crystal; symmetry; functional; result
Nb3Ag; Cmmm; r2SCAN meta-GGA; "zz component of the Ag electric-field-gradient tensor in its principal axis system -5.30 ×10²¹ V/m²; Ag quadrupolar asymmetry parameter ηQ 0.93"
CaP3; C2/m; r2SCAN meta-GGA; me* 0.36 mₑ
rhombohedral Nb3TiSc3N8; R-3m; r2SCAN meta-GGA; "position of the reflectivity dip 650 nm; reflectivity at the bottom of the spectral dip 30 %"
ZnGaBi; F-43m; r2SCAN meta-GGA; "ħω_p 1.13 eV; RMS Fermi velocity 5.32 ×10⁵ m/s; ρλ 229 ×10⁻¹⁶ Ω m²"
α-cadmium metaphosphate; -; r2SCAN meta-GGA; "⟨q_Bader⟩(Cd) 1.48 e; ⟨q_Bader⟩(P) 3.88 e; ⟨q_Bader⟩(O) -1.54 e"
tetragonal Bi2Sr2RbCs; P4mm; r2SCAN+rVV10; "zz component of the Cs electric-field-gradient tensor in its principal axis system 0.026 ×10²¹ V/m²; Cs quadrupolar asymmetry parameter ηQ 0.00; abs(CQ) for Cs 0.0022 MHz; position of the highest-frequency peak in the cesium NQR spectrum 0.0005 MHz; zz component of the Rb electric-field-gradient tensor in its principal axis system -0.86 ×10²¹ V/m²; Rb quadrupolar asymmetry parameter ηQ 0.00"
Ca2Ag3Au2; C2/m; r2SCAN meta-GGA; "Ag 4d orbital occupancy per atom 9.9; Ag 4d-band center vs. EF (occupied states) -4.83 eV; Au 5d orbital occupancy per atom 9.8; Au 5d-band center vs. EF (occupied states) -4.78 eV"
C6H7AuN4; P-1; r2SCAN+rVV10 shifted to the HSE06 gap; "direct absorption onset at α = 1 μm⁻¹ 4.76 eV; theoretical optical absorption onset relative to Eg 0.05 eV; direct absorption onset at α = 10 μm⁻¹ 4.93 eV; direct absorption coefficient at 589 nm 0.00 per μm; ideal solar cell efficiency η (thickness L = 0.5 μm, direct absorption) 0.0 %"
Y3Rh7As4; C2/m; r2SCAN meta-GGA; "elastic stiffness constant C11 255 GPa; elastic stiffness constant C12 115 GPa; elastic stiffness constant C13 119 GPa; elastic stiffness constant C22 244 GPa; elastic stiffness constant C23 124 GPa; elastic stiffness constant C33 249 GPa"
cubic LiCs2AsI6; Fm-3m; r2SCAN+rVV10; energy separation between the two highest valence bands 0.00 eV
CaLa2Ir; R-3m; r2SCAN meta-GGA; "N_3d(EF) of Ca in states/(eV·Ca atom) 0.67; N_5d(EF) of La in states/(eV·La atom) 0.89; N_4f(EF) of La in states/(eV·La atom) 0.070; N_5d(EF) of Ir in states/(eV·Ir atom) 0.13"
monoclinic VP2O7; P21/c; r2SCAN+U; "first-neighbor distance r(P–O) 1.50 angstrom; first-neighbor distance r(V–O) 1.84 angstrom"
orthorhombic CuCa2; Pnma; r2SCAN meta-GGA; "ħω_p 3.08 eV; RMS Fermi velocity 3.74 ×10⁵ m/s; ρλ 20.9 ×10⁻¹⁶ Ω m²; lowest plasma frequency ωp 2.71 eV; Drude plasma energy (maximum over directions) 3.32 eV; resistivity × MFP along the best axis 19.3 ×10⁻¹⁶ Ω m²"
monoclinic ZrThN2Te; P21/m; r2SCAN meta-GGA; "abs(CQ) for Zr 52.8 MHz; position of the highest-frequency peak in the zirconium NQR spectrum 15.0 MHz; zz component of the Te electric-field-gradient tensor in its principal axis system -7.05 ×10²¹ V/m²; Te quadrupolar asymmetry parameter ηQ 0.52"
trigonal Zr3HfC2Te2; P3m1; r2SCAN meta-GGA; "color coordinate L* 71; a* coordinate in CIELAB color space 5; CIE 1976 b* coordinate 8; CIELAB chroma C* 10"
monoclinic Ag2BaGeSe2S2; C2; r2SCAN+rVV10; "Ge 4p orbital occupancy per atom 2.2; Se 4p orbital occupancy per atom 4.8; selenium 4p band centre (filled states only, valence band top at zero) -3.27 eV; S 3p orbital occupancy per atom 4.9; sulfur 3p band centre (filled states only, valence band top at zero) -3.67 eV"
tetragonal RhMn4V5; P4/mmm; r2SCAN meta-GGA; magnetic moment per atom 0.04 μ_B/atom
Mn2PdAu; Pmmm; r2SCAN meta-GGA; ΔEf -0.41 eV/atom
rhombohedral MoTi4C4N; R-3m; r2SCAN meta-GGA; "position of the reflectivity dip 660 nm; reflectivity at the bottom of the spectral dip 37 %"
AlB2-type Ga2Ba; -; r2SCAN meta-GGA; "C_abs/V of a small sphere in water (400–700 nm) 15 μm²/μm³; C_abs/V of a small sphere in water (700–1350 nm) 5.9 μm²/μm³"
monoclinic Zn2Au2AgCu2; C2/m; r2SCAN meta-GGA; "color coordinate L* 89; a* coordinate in CIELAB color space 2; CIE 1976 b* coordinate 17; CIELAB chroma C* 17"
orthorhombic Re2VO9; Cmc21; r2SCAN+U+rVV10; "electron m* (∥ a) 1.6 mₑ; electron effective mass along c 4.0 mₑ; b-axis electron effective mass 16 mₑ"
orthorhombic AuRh5Ti2; Pbam; r2SCAN meta-GGA; "⟨q_Bader⟩(Ti) 1.57 e; ⟨q_Bader⟩(Rh) -0.48 e; ⟨q_Bader⟩(Au) -0.73 e"
Mg2RuGe2; C2/m; r2SCAN meta-GGA; "ε2 at 0.5 eV excluding the intraband (Drude) term 59; ε2 at 0.75 eV excluding the intraband (Drude) term 37; ε2 at 1 eV excluding the intraband (Drude) term 27; ε2 at 1.25 eV excluding the intraband (Drude) term 21; ε2 at 1.5 eV excluding the intraband (Drude) term 18; ε2 at 2 eV excluding the intraband (Drude) term 15"